Calculated properties

Pd8AuSn6 (space group R-3) by hybrid DFT (HSE06) => D(E) averaged from about 0.4 eV below to about 0.4 eV above EF 0.323 states/eV per atom
YRu4P2 (space group P4_2/mnm), Os dopant on a Ru site (Os_Ru), 1-in-16 replacement by v2-sregTM => D(E) averaged from about 0.4 eV below to about 0.4 eV above EF 0.743 states/eV per atom